DFT results

Compound  System  Functional  Remark  Result
P63/mmc MoTe2(0001) deposited on P-3m1 Mg3Nb6O11(0001)  -  r2SCAN+rVV10  -  work of separation 0.73 J/m²; shortest distance across 2.92 Å; interface dipole 0.90 eV
amorphous Hf0.6Ga0.4O1.1N0.47 on top of 4H-SiC  -  DFT (r2SCAN)  a learned potential made the glass  insulator density 7.846 g/cm³; insulator's optical permittivity 4.550
ZrMo2/4H-SiC(0001) Schottky contact  -  DFT (r2SCAN)  -  interface energy 0.61 J/m²
Cmcm TiSi2(010) on P6422 TaSi2(10-11)  -  r2SCAN+rVV10  -  work of separation 3.33 J/m²; shortest distance across 2.36 Å; contact potential -0.38 eV
interstitially incorporated H at the TiSi2(010)/Si(001) interface, TiSi2 in the C54 phase  0.67×10¹⁴/cm²  DFT (r2SCAN)  the contact is strongly strained; an idealized interface; this method failed its lab check  segregation energy (from the interior of Si) -1.65 eV; segregation energy (from the interior of C54-TiSi2) -0.40 eV
Pnma PdSi(111) deposited on P-3m1 La2O3(0001)  -  r2SCAN+rVV10  this method failed a lab check: work of separation  work of separation 1.57 J/m²
Ge/In0.25Al0.75As0.375P0.625 heterojunction (substrate: Ge(110))  -  HSE06 + SOC  this method failed a lab check: barrier for electrons  electron barrier from the first layer into the second 0.007 eV
Mo3S4/H-terminated diamond(110) Schottky contact  -  r2SCAN with HSE06 band edges  this method failed its lab check  electron barrier 4.94 eV; hole barrier 0.36 eV
P6/mmm LaCu2(10-11)/I4/mmm La2O2Te(101) Schottky contact  -  r2SCAN+rVV10 with HSE06 band edges  this method failed a lab check: a barrier's change between two metals on one substrate  electron barrier 0.63 eV; hole barrier 1.99 eV
Pnma Ni2Si(001) on P-6m2 GaSe(0001)  -  r2SCAN+rVV10  this method failed a lab check: work of separation  work of separation 0.67 J/m²
film of I-42d AgInSe2(101) on I-42d CdGeAs2(101), fit 2  -  r2SCAN+rVV10  this method missed its lab check  valence offset (film less substrate) -0.18 eV; conduction offset (film less substrate) 0.04 eV
R-3m PdCoO2(0001) deposited on I41/amd ScPO4(110)  -  r2SCAN+rVV10  -  shortest distance across 2.04 Å; interface dipole -0.82 eV